Q: What does DFT (LDA) give for the Br_I defect in a sheet of TlCaTeI (1/9 substitution) (remark: doubtful)?
A: The electron affinity is 3.97 eV.

Task: estimate the DFT (r2SCAN) result for a (100) slab of SnCs2Cl4Br2 (space group I4/mmm) (11.3 Å thick film).
Answer: electron affinity 4.50 eV